Calculated properties

r2SCAN with semicore states run on amorphous InGaZnO4, O atom (bonded to 3 In and 1 Zn at 2.00 to 2.35 Å), defect-free, quenched sample 2 (remark: such values missed their lab check; a learned potential made the glass) finished: C_Q (e²qQ/h) of ¹⁷O = -1.74 MHz